Computed values

## Al1 Ru1 Ti2 (P3m1, #156)
DFT-r2SCAN results
crystallographic density D_x: 5.904 g/cm³
mean nearest-neighbor separation: 2.635 Å
unit cell dimension a: 2.934 Å
length of lattice vector c: 8.441 Å
average Ru-site bond length (12 nearest neighbors): 2.755 Å

## Ba2 Se1 Te1 (P4/mmm, #123)
PET-OMAD-S (machine-learned potential) results
Hill shear modulus: 18.07 GPa
VRH Young's modulus: 46.04 GPa
Γ-point frequency of the computational cell's topmost phonon branch: 121.3 cm⁻¹
BaSe–BaTe mixing energy (Fm-3m endmembers as reference): 32.79 meV atom⁻¹
isotropic Poisson ratio (VRH): 0.274
isotropic aggregate V_P: 3.357 km/s

## F1 Li1
GW (G0W0@PBE) results
calculated band gap E_g: 13.56 eV
experiment: band gap = 14.2 eV

## quartz (SiO2) (P3121, #152), +1.2% (0001) biaxial strain
DFT-PBEsol results
strain perpendicular to the (0001) plane: -0.139 %